Computed values

crystal, space group, functional, result
Ge1 I8 In2, #12, r2SCAN+rVV10, theoretical density 4.79 g/cm3; decomposition energy ΔE_d (compound minus competing phases) 30 meV/atom; E_coh 2.41 eV/atom
Ba1 Mg2 O3, #164, r²SCAN, theoretical density 5.09 g/cm3; decomposition energy ΔE_d (compound minus competing phases) 331 meV/atom; E_coh 4.90 eV/atom
Bi1 Ca1 Na1, #129, r2SCAN+rVV10, theoretical density 4.21 g/cm3; decomposition energy ΔE_d (compound minus competing phases) 124 meV/atom; E_coh 2.68 eV/atom
Al3 C4 Ti2, #194, r²SCAN, theoretical density 3.86 g/cm3; decomposition energy ΔE_d (compound minus competing phases) 34 meV/atom; E_coh 6.14 eV/atom; density of states at the Fermi energy 0.14 per eV per atom
In3 Sc1 Se6, #146, r²SCAN, theoretical density 5.62 g/cm3; decomposition energy ΔE_d (compound minus competing phases) 58 meV/atom; E_coh 3.59 eV/atom
Be1 O2 Zn1, #122, r²SCAN, theoretical density 4.91 g/cm3; decomposition energy ΔE_d (compound minus competing phases) 43 meV/atom; E_coh 4.98 eV/atom
Ge5 In1 Ni1 Y2, #38, r²SCAN, theoretical density 6.56 g/cm3; decomposition energy ΔE_d (compound minus competing phases) 69 meV/atom; E_coh 4.35 eV/atom; density of states at the Fermi energy 0.39 per eV per atom
Be4 Cd3 Mo1 P16 Sn8, #82, r²SCAN, theoretical density 4.43 g/cm3; E_coh 3.40 eV/atom
Ba1 Cu2 Se3, #11, r2SCAN+rVV10, theoretical density 6.02 g/cm3; decomposition energy ΔE_d (compound minus competing phases) 50 meV/atom; E_coh 3.99 eV/atom; density of states at the Fermi energy 0.27 per eV per atom
Hf1 N4 Ti2, #63, r²SCAN, theoretical density 7.63 g/cm3; decomposition energy ΔE_d (compound minus competing phases) 26 meV/atom; E_coh 6.73 eV/atom; density of states at the Fermi energy 0.06 per eV per atom
DyPdTl, P-62m, r²SCAN, theoretical density 11.95 g/cm3; decomposition energy ΔE_d (compound minus competing phases) -17 meV/atom; density of states at the Fermi energy 0.75 per eV per atom
Ag2 Ca2 Zn1, #71, r²SCAN, theoretical density 5.08 g/cm3; decomposition energy ΔE_d (compound minus competing phases) 12 meV/atom; E_coh 2.57 eV/atom; density of states at the Fermi energy 0.53 per eV per atom